Computed values

HfAuAg, (110) film, about 8 Å thick, with Cd for the outermost Ag by HSE06 => WF 4.4 eV
(110) Fe2Mn4Ni3Pt surface (P4mm), 6.0 Å film by PBEsol (remark: doubtful: the cells may be in different spin or electronic states, so their differences needn't come from the stated change) => WF 5.0 eV
HfSe6TaTi (Cm), nanosheet, 2 layers by r2SCAN+D3(BJ)+SOC => WF 5.1 eV
(001) GeHfV surface (P4/nmm), 14.4 Å film by r2SCAN => WF 2.8 eV
(110) Al2AuTi3 surface (P4/mmm), 4.0 Å film by HSE06 => WF 4.1 eV
BaAgF6 (C2/m), (010) surface, 11.5 Å film by MS-PBEl => WF 7.5 eV
Nb2Ru, (001)-oriented film, about 10 Å thick, with Al for the outermost Nb by HISS => WF 2.8 eV
(001) MoRhTi3 surface (Cmcm), 6.6 Å film by r2SCAN+SOC => WF 4.5 eV